{"compound": "gas-phase reaction Zr(N(CH3)2)3Cp → ZrH(N(CH3)2)2Cp + CH3NCH2", "method": "ωB97M(2)//PBE0-D3(BJ)", "remark": "not checked against measurements", "enthalpy of reaction at 298 K [kJ/mol]": 179.5}